DFT results

an O vacancy with added NH near the interface of nitrided SiO2 on the polar faces of 4H-SiC, 0.9 Å into the amorphous SiO2 from interface 1, the Si face, (0001), of 4H-SiC against nitrided SiO2 by HISS (remark: one site in one model; shallow levels aren't counted; the passivant doesn't stay bonded at the defect; includes a wider rearrangement of the stack; its rebonding leaves an atom further out short of a bond) -> stable charge state at the VBM of 4H-SiC 2 e, stable charge q for a Fermi energy at the 4H-SiC conduction-band edge -2 e